Calculated properties

- planar-constrained hexagonal h-GaN with 16.7% of the cations replaced by La, on a wurtzite-phase (0001) template at +1% epitaxial strain, single quasirandom Ga$_{40}$La$_{8}$N$_{48}$ supercell: r2SCAN (remark: not checked against measurements) total energy relative to the wurtzite-structure film 412.0 meV per formula unit
- elementary step HBr(ads) + O(ads) → OH(ads) + Br(ads) on Mo(110): r²SCAN+rVV10//rev-vdW-DF2 (remark: not checked against measurements) ΔE$_{r}$ (each adsorbed species calculated separately) -1.61 eV
- zinc-blende GaAs (F-43m), N on As's site next to interstitial H, in its lowest form at each charge: DD-r²SCAN defect relaxation volume for q = 0 -11.1 Å3, biaxial strain coefficient of the formation energy, (001) plane, tensile strain positive, charge state q = 0 59 meV/%, lowest slope of formation energy vs. tensile strain among defect orientations, uniaxial stress along [110], charge 0 -18 meV/%, maximum ∂E$_{form}$/∂ε over orientations, uniaxial tension along [110] with lateral relaxation, charge state 0 76 meV/%
- cubic cobalt monosilicide (P2$_{1}$3, No. 198), free-standing [111] nanowire (d = 0.59 nm), longitudinal transport at 300 K, one 20-atom Co$_{10}$Si$_{10}$ unit per period: PBEsol on rescaled r²SCAN geometries (remark: not checked against measurements; a lower magnetic state may have been missed) ballistic conductance at E − E$_{F}$ = -0.2 eV 2.13 G₀, ballistic conductance at E − E$_{F}$ = -0.1 eV 1.82 G₀, ballistic conductance at E − E$_{F}$ = +0.1 eV 1.72 G₀, ballistic conductance at E − E$_{F}$ = +0.2 eV 1.55 G₀
- gas-phase electron-impact dissociative ionization IrO + e⁻ → O⁺ + Ir + 2e⁻: ωB97M-V//ωB97X-D3(BJ) (remark: not checked against measurements; includes a large, rough spin-orbit shift; a ground state's spin is unsure) thermochemical reaction threshold ΔE(0 K) 18.33 eV
- the aqueous cleavage of the Si-N bond of Si(NH2)2F-NHSiH3 (a cluster model of silicon nitride) by H2PO4⁻, 3 further explicit waters, etchant at 1 mol/L, associative path: PBE0-D3(BJ)/SMD//B3LYP-D4 (remark: this method missed its lab check; a structure keeps a stray imaginary mode) G$_{rel}$ of the product complex (25 °C, reference: infinitely separated reactants) -50.4 kJ mol⁻¹
- polar orthorhombic hafnium oxide (Pca2$_{1}$, No. 29), Nb substitutional on Hf: DD-RSH-CAM (remark: less sure for a partly filled d or f shell; an unsure finite-size correction; a charge may not be stable; the carriers may be the host's own; this method missed its lab check) charge-state transition level (-5/-4) referenced to the VBM 6.48 eV, charge-state transition level (-5/-4) under the CBM 0.63 eV
- Zn+Mo co-substituted AlN in the zinc blende structure (cation site fractions: Zn 12.5%, Mo 4.17%), σ = 0, single SQS configuration, Al$_{40}$Zn$_{6}$Mo$_{2}$N$_{48}$: LDA (remark: not checked against measurements) energy difference from the wurtzite phase, E − E$_{wurtzite}$ 23.5 meV per formula unit
- cubic La$_{5}$Ru$_{3}$Al$_{2}$ (I2$_{1}$3, No. 199), r2SCAN-relaxed structure: PBEsol + Boltzmann transport with a constant mean free path (remark: the same calculation in r2SCAN missed its lab check) low-field ordinary Hall constant at 295 K (positive if hole-like) 4.14 ×10⁻¹⁰ m³/C
- gas-phase dissociative ionization e⁻ + Te(NMe2)(OH) → Te(NMe2) + OH⁺ + 2 e⁻: CCSD(T)//ωB97X-D3(BJ) (remark: not checked against measurements) thermochemical reaction threshold ΔE(0 K) 15.72 eV
- the gas-phase dissociation RuCp(allyl)⁺ → Ru(allyl)⁺ + Cp: ωB97M-V//ωB97X-D3(BJ) (remark: not checked against measurements) energy of dissociation at 0 K 4.12 eV
- bare amorphous Al2O3, F atom (bonded to Al of the surface; accepting an H bond from O) of reacted HF (split into F (on Al) and H (on O)), coverage 0.90 per nm²: r²SCAN on r²SCAN+rVV10 geometries (remark: one small patch, and a learned potential made the glass; other products may be lower) ground-state QTAIM charge of F -0.85 e, Bader atomic charge q(F) in the core-hole final state, hole charge counted 0.00 e, number of electrons gained by the adsorbate on core-hole formation from Bader analysis, which overestimates the charge transfer 0.15